First-principles data

Formula; Symmetry; Functional; Elastic shear modulus [GPa]; Young's modulus [GPa]; Poisson ratio (ν); Mass density [g/cm³]; Bulk modulus B [GPa]; Elastic anisotropy index Aᵁ
ZrZnO3; R-3c; r2SCAN; 81.5; 215; 0.32; 5.65; 187; 0.22
Y3MnO6; Cmc21; r2SCAN+U; 68.6; 178; 0.30; 5.32; 149; 0.57
AgCu2Sc3; P4/mmm; r2SCAN; 40.9; 107; 0.31; 5.71; 93.4; 0.28
Co3Sc2Si5; C2/c; r2SCAN; 90.2; 228; 0.26; 4.99; 160; 0.18
Pd2Ti3; P4/mmm; r2SCAN; 55.8; 149; 0.34; 7.49; 151; 1.4
Sc5CuS4; C2/m; r2SCAN; 57.9; 145; 0.25; 3.87; 97.3; 0.72
SrMo2O16P4; P21/c; r2SCAN+U; 36.7; 95.3; 0.30; 3.72; 75.6; 0.95
Sn4AuPt2; R-3m; r2SCAN; 27.7; 76.3; 0.38; 11.4; 105; 1.3